According to PBE0-D3(BJ)/SMD//B3LYP-D4, HF2⁻-mediated Si–O bond scission in the SiO2 model cluster SiF3-OSiH3 in water (1 M etchant, 3 more waters treated explicitly, associative channel, distinct from the lowest-lying path found) (remark: this method missed its lab check; rough, as a constrained structure stands in for a saddle) has a Gibbs energy barrier at 25 °C (largest rise from the reactants or any minimum reached first) of 33.3 kJ/mol.
At the LAK + Landauer transport level, the bcc Mo(110)/Mo(110) interface with 12.5 × 10¹⁴ B atoms/cm² between the two sides (from bottom to top, no twist between close-packed directions) (remark: the same calculation in r2SCAN missed its lab check on sharp joins of pure metals; an idealized interface) shows a specific resistance of 1.95 fΩ m², a mean electron reflection probability of 68.6 % and a Landauer conductance per area of 0.3509 ×10¹⁵ S/m².
According to HSE06, tetragonal (P42/nmc) HfO2 co-doped with La on 6.25% and Sc on 6.25% of the cation sites, with compensating vacancies on 3.12% of the O sites (no applied stress, one SQS realization with cell contents Hf28La2Sc2O62) (remark: not checked against measurements; the tetragonal cell is distorted, and is tetragonal only on average) has a mean optical permittivity of 4.39.
At the r2SCAN ΔSCF on r2SCAN+rVV10 geometries level, an N atom (bonded to C and N, and to Cu of the surface) of intact adsorbed 1,2,4-triazole on clean Cu(111) (θ = 1.14 nm⁻²) (remark: its lab check passed, but had no case like this) shows a core-level N 1s binding energy (from the Fermi level, calibrated to one measured line) of 400.28 eV.